DFT-PBEsol gives the step along [011] on the Al-terminated (100) surface of nickel monoaluminide in Pm-3m, no. 221 (unreconstructed, one layer high, from the vicinal (5 -1 1) surface with terraces 10.1 Å wide, lowest-energy edge termination in PBEsol at midway chemical potentials, whose least coordinated atom is Al with 7 neighbours, with 1 fewer Al atom per period than the crystal and its terraces would have, for the Al atom with 12 neighbours within 2.98 Å) an outward displacement from the bulk position normal to the vicinal surface of 0.10 Å and a mean bond strain with respect to the bulk crystal of 0.1 %.

DFT-PBEsol gives the open step along [11-2] on the (111) surface of NiSi2 (fluorite structure, unreconstructed, terrace ending in a whole Si-Ni-Si layer, one layer high, from the vicinal (021) surface with terraces 3.8 Å wide, third lowest-energy edge termination in PBEsol at midway chemical potentials, whose least coordinated atom is Si with 4 neighbours, stoichiometric, for the Ni atom with 7 neighbours within 2.80 Å) an outward displacement from the bulk position normal to the vicinal surface of -0.06 Å, a mean bond strain with respect to the bulk crystal of -0.3 % and a centre of the occupied d band (ε_d − E_F) of -3.09 eV.

DFT-PBEsol predicts that the step running along the [1-10] direction on the (110) facet of tungsten in Im-3m, no. 229 (unreconstructed, one layer high, from the vicinal (7 7 -2) surface with terraces 11.1 Å wide, mean over the W atoms with 10 neighbours within 3.28 Å) has an outward displacement from the bulk position normal to the vicinal surface of -0.08 Å, a mean bond strain with respect to the bulk crystal of -1.3 % and a centre of the occupied d band (ε_d − E_F) of -2.44 eV.

DFT-r2SCAN gives a (311)-oriented surface of magnesium oxide in Fm-3m, no. 225 (16.4 Å slab, relaxed in the 1×1 cell, cut between atomic planes 0.63 Å apart, with O outermost on one side and Mg on the other, on the side cut with Mg outermost, for the outermost Mg atom) (remark: may depend on the slab's thickness) a vertical shift from the bulk lattice site (positive towards the vacuum) of 0.01 Å, a magnitude of the lateral shift from the unrelaxed bulk position of 0.22 Å, a Bader charge of 1.14 e, a minimum Mg-O distance of 1.995 Å and a local magnetic moment of 0.00 μB.

DFT-r2SCAN gives a (01-12)-oriented surface of beryllium in P6_3/mmc, no. 194 (15.8 Å slab, relaxed in the 1×1 cell, cut between atomic planes 0.44 Å apart, for the Be atom 2.48 Å below the outermost atom) a vertical shift from the bulk lattice site (positive towards the vacuum) of 0.09 Å, a magnitude of the lateral shift from the unrelaxed bulk position of 0.01 Å and a nearest-neighbor Be-Be distance of 2.222 Å.

DFT-PBEsol predicts that the A step (close-packed, with a square microfacet) on the (111) surface of Ag in Fm-3m (unreconstructed, one layer high, from the vicinal (557) surface with terraces 14.1 Å wide, for the Ag atom with 10 neighbours within 3.44 Å) has an outward displacement from the bulk position normal to the vicinal surface of 0.08 Å, a mean bond strain with respect to the bulk crystal of 0.3 % and a centre of the occupied d band (ε_d − E_F) of -4.18 eV.

DFT-r2SCAN predicts that the (100) surface of NiSi in Pnma (MnP-type structure, axes b < a < c, 15.3 Å slab, relaxed in the 1×1 cell, cut between atomic planes 0.87 Å apart, with Ni outermost on one side and Si on the other, on the side cut with Si outermost, for the Ni atom 1.78 Å below the outermost atom) (remark: r2SCAN probably overstates the clean faces' magnetism) has a vertical shift from the bulk lattice site (positive towards the vacuum) of -0.03 Å, a magnitude of the lateral shift from the unrelaxed bulk position of 0.02 Å, a Bader charge of -0.69 e and a minimum Ni-Si distance of 2.223 Å.

DFT-PBEsol gives a kink on the close-packed B-type step (triangular microfacet) on the (111) surface of platinum in Fm-3m, no. 225 (unreconstructed, from the vicinal (17 19 9) surface with kinks 12.5 Å apart and terraces 8.0 Å wide, for the Pt atom with 6 neighbours within 3.32 Å) an outward displacement from the bulk position normal to the vicinal surface of -0.23 Å, a mean bond strain with respect to the bulk crystal of -3.9 % and a centre of the occupied d band (ε_d − E_F) of -2.57 eV.